{"formula": "rhombohedral CoTcO₃", "sg": "R-3, rhombohedral", "xc": "r2SCAN+U", "density [g/cm³]": 6.30, "energy above competing phases [meV/atom]": 20}
{"formula": "orthorhombic ScRu₃Ge", "sg": "Pnma, orthorhombic", "xc": "r2SCAN", "volume [Å³ per atom]": 15}
{"formula": "NiFeAl2S5", "sg": "C2/m", "xc": "r2SCAN+rVV10", "density [g/cm³]": 3.27, "energy above competing phases [meV/atom]": 49, "cohesive energy [eV/atom]": 4.52, "states at Fermi level [per eV per atom]": 0.18}
{"formula": "monoclinic FeMoO₃", "sg": "C2/m, monoclinic", "xc": "HSE06", "theoretical band gap [eV]": 1.0}
{"formula": "S6O18", "sg": "R-3", "xc": "GW (G0W0@r2SCAN)", "theoretical band gap [eV]": 9.6}
{"formula": "monoclinic Pd₂HfO₅", "sg": "P2/m, monoclinic", "xc": "r2SCAN", "theoretical least direct gap [eV]": 0.43}
{"formula": "Mo8O21", "sg": "C2", "xc": "HSE06", "theoretical band gap [eV]": 0.9}
{"formula": "AgGeSiTe4", "sg": "P2/c", "xc": "PET-MAD, harmonic, on a structure that the potential relaxed and DFT didn't", "lowest optical phonon at Γ (negative if imaginary) by a learned potential [cm⁻¹]": 20, "highest phonon at Γ without the LO shift by a learned potential [cm⁻¹]": 380, "lowest phonon among the waves that double the cell (negative if imaginary) by a learned potential [cm⁻¹]": 12, "most imaginary phonon (negative, or 0 if there is none) by a learned potential [cm⁻¹]": 0, "top of the phonon spectrum by a learned potential [cm⁻¹]": 381, "mean phonon frequency by a learned potential [cm⁻¹]": 136}
{"formula": "BiScO2", "sg": "Fmm2", "xc": "r2SCAN+rVV10", "net magnetic moment [μB per atom]": 0.0}
{"formula": "monoclinic Ca₂RhSi", "sg": "P2₁/c, monoclinic", "xc": "r2SCAN", "remark": "the magnetic order is undecided", "largest atomic moment [μB]": 0.06, "magnetisation [T]": 0.03, "size of the spin polarisation at Fermi level [%]": 4}
{"formula": "FeVO4", "sg": "P21", "xc": "r2SCAN+U", "density [g/cm³]": 4.65, "observed": "FeVO4 (phase not stated): density 3.65 g/cm³ (crystalline phase)"}
{"formula": "orthorhombic CaAlO₂", "sg": "Imma, orthorhombic", "xc": "r2SCAN", "volume [Å³ per atom]": 13}